Task: estimate the r2SCAN+rVV10 result for the (100) facet of Ca4Zr3TiO12 (space group I4mm).
Answer: valence band maximum below the vacuum level 5.21 eV

Task: estimate the r2SCAN+U result for Mn2VO3(PO4) (space group Cm).
Answer: maximum on-site magnetic moment 4.13 μB, μ0M 0.88 T and FM stabilisation energy against the most favourable competing order 2 meV per magnetic atom

Task: estimate the r²SCAN result for Al32H (space group P-43m) (NM calculation).
Answer: formation enthalpy 0.03 eV atom⁻¹

Q: What does r2SCAN+rVV10 give for SnIrSe (space group P2_1/c)?
A: The average volume per atom is 20.2 Å^3/atom.

Task: estimate the r²SCAN result for the (11-1) surface of Sc4CN (space group P2/m).
Answer: surface energy per unit area 1.27 J/m^2

Q: What does PBEsol give for copper germanide (Cu3Ge) (space group P6_3/mmc)?
A: The formation enthalpy is -0.03 eV atom⁻¹.

Q: What does r2SCAN+rVV10 give for Sr2Ga7Ge (space group P-4m2)?
A: The G is 29 GPa and the elastic modulus is 74 GPa.

Task: estimate the r²SCAN result for Mg5Pt10Si16 (space group F-43m).
Answer: theoretical density 8.36 g/cm³, formation energy ΔEcp relative to the most competing phases -4 meV per atom, cohesion energy 5.14 eV atom⁻¹ and N(EF) 0.17 per eV per atom